DFT results

We ran transition-state theory on r2SCAN+rVV10 on the reaction Ge-S + HBr → Ge-Br + H-S of one molecule with one Ge-S bond in amorphous GeS2 (at one 2.21 Å bond picked as typical, with the attacked Ge bonded to 4 S, and the leaving S to 2 Ge at an angle of 98° to the bond) (remark: not checked against measurements; a learned potential made the glass; leaves out any barrier to the bond's final parting; no tunnelling or back reaction) and found that its decadic logarithm of the kinetic prefactor in s⁻¹ with the zero-point vibrational term at 25 °C is 12.9, its log10 of the first-order rate constant in s⁻¹ at 400 °C for a molecule adjacent to the bond is 7.6, its log10 of the reaction rate per bond in s⁻¹ at 400 °C, in equilibrium with the gas at 1 bar is -3.1, its decadic logarithm of the kinetic prefactor in s⁻¹ with the zero-point vibrational term at 400 °C is 12.8, its log10 of the first-order rate constant in s⁻¹ at 900 °C for a molecule adjacent to the bond is 9.8 and its log10 of the reaction rate per bond in s⁻¹ at 900 °C, in equilibrium with the gas at 1 bar is 0.7.

When the reaction Si-O + NH3 → Si-NH2 + H-O of one molecule with one Si-O bond in a-SiOₓ (x = 1.5, Si44O66 model) (at one Si–O bond (1.63 Å) chosen for its low-lying transition state, where the attacked Si has 3 O and 1 Si neighbors and the leaving O has 2 Si neighbors and a bond angle of 157°) is calculated with transition-state theory on r2SCAN+rVV10 (remark: not checked against measurements; the glass is a bond-switching model; the highest of 2 saddles; a higher saddle may lie on the way; no tunnelling or back reaction), the decadic logarithm of the kinetic prefactor in s⁻¹ with the zero-point vibrational term at 900 °C is 11.6.